DFT results

β-VO(PO4) (space group Pnma) by HSE06 → calculated bandgap energy 3.29 eV
Ce8Pt2ZrO20 (space group Cmmm, #65) by r²SCAN → maximum local magnetic moment 0.12 μB, magnetization 0.02 T, spin polarization ratio at the Fermi energy (absolute value) 84 %, energy of the lowest non-ferromagnetic order relative to the ferromagnetic state 4.6 meV per magnetic atom
NaSc2Ti6Mo2N11 (space group R-3m, #166) by r²SCAN → density ρ 5.60 g/cc, energy relative to the most stable decomposition products 25 meV/atom, energy of cohesion 6.20 eV atom⁻¹, N(EF) 0.31 per eV per atom
Ca3Ta2O8 (space group I4_1/a, #88) by r²SCAN → bulk modulus K 130 GPa
KAg3O4 (space group Pm-3n, #223) by r²SCAN → bulk modulus K 126 GPa
PtAlSn (space group F-43m, #216), (100) surface by PBEsol → surface energy 1.30 J/m^2
Rb2Sc9Te12 (space group P-31m, #162) by r²SCAN → bulk modulus K 36 GPa
BaPaHfSiN3 (space group Cmcm, #63) by r2SCAN+rVV10 → net spin moment 0.00 μB/atom